We ran r²SCAN with HSE06 band edges on an O vacancy in NbVO5 (No. 62) (Wyckoff 4a (0, 0, 0), at the chemical potential limit that most favors the defect) (remark: further charges may be stable; The perfect crystal gains by a distortion that a defect or a carrier set off in another calculation, so it is probably unstable at 0 K, and these numbers are for the undistorted form) and found that its E_form at the VBM (q = +1) is -1.32 eV.

When a La-for-Ba substitution in Ba3(BO3)As (No. 194) (Wyckoff site 2b, x = 0, y = 0, z = 0.25, growth conditions minimizing the defect formation energy) is calculated with r²SCAN with HSE06 band edges (remark: further charges may be stable), the E_form at the VBM (q = +1) is -0.94 eV and the E_form at the VBM (q = 0) is 1.29 eV.

We ran r²SCAN with HSE06 band edges on a Gd-for-Ho substitution in Li6Ho(BO3)3 (No. 14) (in the growth limit that most favours this defect) and found that its E_form at the VBM (q = 0) is 0.10 eV.

We ran r²SCAN with HSE06 band edges on a Nb antisite on the Al site in monoclinic AlNbO4 (in the growth limit that most favours this defect) (remark: further charges may be stable) and found that its E_form at the VBM (q = +2) is -6.85 eV, its E_form at the VBM (q = +1) is -3.06 eV, its E_form at the VBM (q = 0) is 1.28 eV and its E_form at the VBM (q = -1) is 5.86 eV.